periclase (magnesium oxide), Cu_Mg center, charge +1, spin 1, about Oh symmetry, nucleus: O with 1 Cu at 2.03 Å and 5 Mg at 2.11 to 2.21 Å, 2.03 Å from the atom with the most spin, mean of 6 alike / r2SCAN on HSE06 geometries (remark: in a test radical the isotropic part was over 25% off the all-electron value) / isotropic ¹⁷O hyperfine coupling a: -24.3 MHz / axial ¹⁷O hyperfine coupling b (A∥ = a + 2b): -13.7 MHz
the gas-phase dissociation NbHEt4 → NbEt4 + H / B2GP-PLYP-D3(BJ)//ωB97X-D3(BJ) (remark: not checked against measurements) / bond dissociation energy at 0 K: 2.35 eV